Computed values

formula & space group & method & energy separation ΔE to the next valence band [eV] \\
\hline
tetragonal PbZrO₄ & I4₁md, tetragonal & r2SCAN meta-GGA & 0.40 \\
monoclinic Th(AsO₄)Cl & C2/m, monoclinic & r2SCAN meta-GGA & 0.18 \\
orthorhombic RbDy₂CuS₄ & Cmcm, orthorhombic & r2SCAN meta-GGA & 0.04 \\
monoclinic Sr₃UO₂(TeO₃)₄ & C2/c, monoclinic & r2SCAN meta-GGA & 0.00 \\
monoclinic KTlS & P2₁/m, monoclinic & r²SCAN+rVV10 & 1.05 \\
monoclinic HgN₂Br₂ & C2/m, monoclinic & r²SCAN+rVV10 & 0.27 \\
trigonal Rb₃Lu(BO₃)₂ & P3̄m1, trigonal & r2SCAN meta-GGA & 0.18 \\
triclinic C₂₂H₂₄O₄S₂ & P1̄, triclinic & r²SCAN+rVV10 & 0.33 \\
CsSiBO4 & Pna21 & r2SCAN meta-GGA & 0.00 \\
W3Te2Se4 & P3m1 & r²SCAN+rVV10 & 0.61 \\
triclinic H₃S₂ & P1, triclinic & r²SCAN+rVV10 & 0.06 \\
Cs2HfO3 & Cmcm & r2SCAN meta-GGA & 0.00 \\